1. Li2 Sb1 Se1 Te3 Y1 in Pm, monoclinic: PBEsol polycrystalline P-wave velocity 3.369 km/s, speed of sound (shear waves, polycrystal) 1.907 km/s, Debye temperature from elastic constants 212.2 K
2. Al1 Cu1 Ni1 Ti1 in F-43m, cubic: PET-OMAD-S (machine-learned potential) polycrystalline P-wave velocity 5.980 km/s, speed of sound (shear waves, polycrystal) 3.059 km/s, Debye temperature from elastic constants 436.6 K